When the recoil ejection of GeH2SiF3 from the surface of Si0.5Ge0.5(100)-(2×1), with one H on each dimer atom, then modified (added HF: 4.9 per nm²) (kick along the outward normal to the group GeH2SiF3 as a whole, which has 1 Ge-Si bond to the surface and whose Ge lies 1.66 Å below the highest atom, 1.22 nm² cell at 0 K) is calculated with r2SCAN molecular dynamics (remark: not checked against measurements), the estimated kinetic energy of outward center-of-mass motion of escaped GeH2SiF3 for a recoil of 4.755 eV is 0.07 eV, the estimated kinetic energy of outward center-of-mass motion of escaped GeH2SiF3 for a recoil of 5.017 eV is 0.41 eV and the estimated kinetic energy of outward center-of-mass motion of escaped GeH2SiF3 for a recoil of 5.293 eV is 0.76 eV.
When a Ga atom (bonded to 5 O; 3.04 Å from the defect) at an O vacancy with one H 2.6 Å away (charge -1; as H on metal; the missing O was bonded to 1 In, 1 Ga and 1 Zn; the metals nearest to the vacant site are In at 1.5 Å, Ga at 1.6 Å, Ga at 2.6 Å, Ga at 3.5 Å and Ga at 3.6 Å) in amorphous form of InGaZnO4 is calculated with LAK on r2SCAN geometries (remark: such values missed their lab check; a learned potential made the glass; the structure isn't a minimum in HSE06; metals trap two of the electrons, and in HSE06 such forms are almost never as stable as charge +1), the C_Q(⁷¹Ga) is 9.7 MHz.
When polar orthorhombic (Pca21) ZrO2 with N on 1.56% of the anion sites and H on 1.56% of the anion sites (stress-free, Zr32O62NH cell, uniform polarization reversal with the polar and spacer layers swapping roles) is calculated with r2SCAN+rVV10 (remark: this method missed its lab check; real films switch at far lower fields), the ideal coercive field from the steepest point of the switching energy profile, forward is 10.0 MV/cm and the theoretical intrinsic coercivity from the steepest slope of the polarization-reversal path, backward is 8.3 MV/cm.
We ran LAK on r2SCAN geometries on an O atom (bonded to 2 In and 1 Ga; 3.93 Å from the defect) at interstitial H (charge +1; as a hydroxyl; nearest metals In at 2.5 Å, In at 2.5 Å, In at 2.8 Å, In at 3.0 Å and In at 3.1 Å) in amorphous In-Ga oxide (In:Ga = 2:1) (remark: such values missed their lab check; a learned potential made the glass) and found that its ¹⁷O C_Q is 5.25 MHz.
When an Al atom (bonded to H and 2 C, and to O of the surface) of intact adsorbed AlHMe2 on a-HfO2 with OH coverage of 6.7 nm⁻² (coverage 0.84 per nm²) is calculated with HSE06 ΔSCF on r2SCAN+rVV10 geometries (remark: not checked against measurements; one small patch, and a learned potential made the glass), the core-level Al 2p3/2 binding-energy shift (relative to Al bonded to H and 2 C in gaseous AlHMe2) is -2.79 eV.
We ran RPBE ΔSCF on r2SCAN+rVV10 geometries on a surface Ru atom (bonded to 4 H and 9 Ru; 0.1 Å above the adsorbate-free surface's top heavy atom) beside intact adsorbed SO2 on Ru(0001), with a full layer of H in fcc hollows (coverage 0.99 per nm²) (remark: a bond of the surface opens) and found that its Ru 3d5/2 binding energy (referenced to the Fermi level, calibrated to one measured line) is 279.97 eV and its XPS chemical shift of Ru 3d5/2 from the substrate component is -0.03 eV.
We ran ωB97M-V/SMD//B3LYP-D4 on the second transition state (TS2) for breaking the Si-N bond of the Si3N4 model cluster Si(NH2)2(OH)-NHSiH3 with HF in water (1 further explicit water, etchant at 1 mol/L, associative path; at this point: 2 H transfers) and found that its Si-N Wiberg bond order (bond to the leaving group) is 0.50, its q_IAO(central Si) is 1.82 e and its IAO atomic charge on the departing N atom is -1.01 e.
When perovskite (BaZrO3)_8 containing 1 Zr-site Ga and 1 O-site F (lowest arrangement found, stress-free, space group P4, pseudocubic axes a ≤ b ≤ c) is calculated with PBEsol on r2SCAN+rVV10 geometries (remark: not checked against measurements), the site-averaged aa component of the Ba Born effective charge tensor is 2.72 e, the average Born dynamical charge of Ba along b is 2.72 e, the average dynamical effective charge of barium in the c direction is 2.81 e, the site-averaged aa component of the Zr Born effective charge tensor is 6.02 e, the average Born dynamical charge of Zr along b is 6.02 e and the average dynamical effective charge of zirconium in the c direction is 5.82 e.